Computed values

- AuVS₂ in R3̄m: DFT-PBEsol elastic Debye temperature 340.7 K
- Y₂CdCu in P4/mmm: DFT-HSE06 elastic Debye temperature 265.4 K
- Rb₂HfBr₄I₂ in C2/m: DFT-r2SCAN elastic Debye temperature 87.06 K
- YAlSi₂O₇ in C2: DFT-PBEsol elastic Debye temperature 645.5 K
- In₂Sc₃P₄N in Cm: PET-OMAD-S (machine-learned potential) elastic Debye temperature 322.1 K
- BaMgSe₂ in Pmmn: PET-MAD-S 1.6 (machine-learned potential) elastic Debye temperature 239.3 K
- BaAs₂B₂O₇ in R32: DFT-r2SCAN elastic Debye temperature 462.3 K
- InGa₂Sb₃ in Pmm2: PET-MAD-S 1.6 (machine-learned potential) elastic Debye temperature 226.2 K
- MoNb₂Al₉ in Fmmm: DFT-PBEsol elastic Debye temperature 605.8 K
- Ra₂LaAsO₆ in Fm3̄m: DFT-r2SCAN elastic Debye temperature 384.6 K
- WPt₂Cu in P4/mmm: DFT-HSE06 elastic Debye temperature 343.6 K
- ordered K₀.₅Na₀.₅SbO₂ in C2: MACE-MPA-0 (machine-learned potential) elastic Debye temperature 186.5 K